We ran PBE on a two-dimensional structure of boron nitride and found that its CBM depth below vacuum is 1.16 eV.
When the (100) surface of In2AlSb3 in I-4m2 (4.5 Å film) is calculated with PBEsol, the CBM depth below vacuum is 3.83 eV.
When a slab cut parallel to the (11-20) plane of BeSiP$_{2}$ (film thickness ~11 Å, plane indexed on the ordered lattice, Sb replacing the outermost P atoms) is calculated with HSE03, the CBM depth below vacuum is 4.62 eV.
When the (110) face of zincblende zinc telluride (17.2 Å thin film) is calculated with r2SCAN, the CBM depth below vacuum is 3.18 eV. In experiments on ZnTe (F-43m), the electron affinity is 3.5 eV (300 K).
We ran r²SCAN+rVV10 on a two-dimensional structure of litharge (lead(II) oxide) (3-layer slab) and found that its CBM depth below vacuum is 2.41 eV.
When a two-dimensional structure of rhombohedral SnBiSbTe$_{4}$ in R-3m, rhombohedral (1 layer thick) is calculated with rVV10 (remark: doubtful), the CBM depth below vacuum is 4.48 eV.
When the (110) face of cristobalite-like germanium diselenide in I-42d, tetragonal (8.1 Å thin film) is calculated with PBEsol, the CBM depth below vacuum is 4.58 eV.
We ran PBE+D3(BJ) on a sheet of MoSSe in P63mc (2 layers) (remark: doubtful) and found that its CBM depth below vacuum is 3.58 eV.
We ran PBE on the (11-20) face of ferroelectric lithium niobate (7.8 Å thin film) and found that its CBM depth below vacuum is 4.12 eV. Measurements on LiNbO3 (R3c) find an electron affinity of 1.5 eV.
When the (010) face of orthorhombic Zn$_{5}$S$_{3}$SeTe in Imm2, orthorhombic (5.9 Å thin film) is calculated with r2SCAN, the CBM depth below vacuum is 3.48 eV.
We ran PBE on a slab cut parallel to the (11-20) plane of KCaCO$_{3}$F (thickness ~8 Å, Se replacing the outermost O atoms) and found that its CBM depth below vacuum is 2.09 eV.
We ran r²SCAN+D3(BJ)-ATM on a two-dimensional structure of orthorhombic GaTeCl in Pnnm, orthorhombic (3-layer slab) and found that its CBM depth below vacuum is 4.21 eV.